Compound  Case  Functional  Remark  Arrhenius parameter E_a for the rate constant from the adsorbed state at 400 °C [eV]  log10 of the rate constant from the adsorbed state in s⁻¹ at 400 °C  Common logarithm of the rate coefficient for the reverse process (per second) at 400 °C  log10 of the reactive sticking coefficient at 400 °C
a-SiO2 with an OH site density of 4.1 sites/nm²  reaction O-H* + MoF6 → O-MoF5* + HF at a full inhibitor layer of trimethoxy(propyl)silane (bound by Si(nPr)(OMe)3 + H* → SiC5H13O2* + CH4O; 2.8 per nm²), less one molecule per cell,, 1.45 nm² surface unit cell, gas-phase pressure of 10 Pa  transition-state theory on HSE06-D3(BJ)//r2SCAN+rVV10  not checked against measurements; one patch of a glass that a learned potential made; the slab has a lower form; with estimated vibrations  1.03  3.3  7.9  -9.1